First-principles data

1. GaAlBi2 [I-42d]: PET-OMat-S (machine-learned potential) lowest optical phonon frequency at Γ (imaginary shown as negative) 33.08 cm-1
2. Ca5LaN4 [C2/m]: PBEsol lowest optical phonon frequency at Γ (imaginary shown as negative) 90.11 cm-1
3. Pt5Ag [Cmmm]: PET-OMAD-S (machine-learned potential) lowest optical phonon frequency at Γ (imaginary shown as negative) 94.67 cm-1
4. CsPbAs [R3m]: PET-OMAD-S+D3(BJ) (machine-learned potential) lowest optical phonon frequency at Γ (imaginary shown as negative) 66.71 cm-1
5. Mn2Fe3Pd3Ni2 [P4mm]: SevenNet-0 (machine-learned potential) (remark: not the ground state; doubtful: it relaxed to a cell whose proportions differ from the given one's by over 8%) lowest optical phonon frequency at Γ (imaginary shown as negative) 44.39 cm-1
6. CoNi3 [Imm2]: MEAM (force field) lowest optical phonon frequency at Γ (imaginary shown as negative) 158.7 cm-1
7. Mn4Fe2PtNi3 [P4mm]: r²SCAN (remark: doubtful: it relaxed to a cell whose proportions differ from the given one's by over 8%) lowest optical phonon frequency at Γ (imaginary shown as negative) 70.74 cm-1
8. In3Ga2Te3Se2 [I4/mmm]: r²SCAN lowest optical phonon frequency at Γ (imaginary shown as negative) 25.73 cm-1
9. Ru5PdGa6 [Immm]: PBEsol lowest optical phonon frequency at Γ (imaginary shown as negative) 83.46 cm-1
10. MoCo2 [Cmcm]: PBEsol lowest optical phonon frequency at Γ (imaginary shown as negative) 127.1 cm-1
11. Pb3SSeTe [P21/m]: PBEsol lowest optical phonon frequency at Γ (imaginary shown as negative) 21.16 cm-1
12. Co7Pt3 [C2/m]: MEAM (force field) lowest optical phonon frequency at Γ (imaginary shown as negative) 93.51 cm-1
13. Sc4RhPd2Ag [R-3m]: SevenNet-0 (machine-learned potential) lowest optical phonon frequency at Γ (imaginary shown as negative) 22.98 cm-1
14. Pd6Sn2Si [P-62m]: PBEsol lowest optical phonon frequency at Γ (imaginary shown as negative) 86.35 cm-1
15. Pd6AuIn8 [R-3]: PET-OMat-S (machine-learned potential) lowest optical phonon frequency at Γ (imaginary shown as negative) 27.81 cm-1
16. TiTaNb3 [C2/m]: PBEsol lowest optical phonon frequency at Γ (imaginary shown as negative) 76.28 cm-1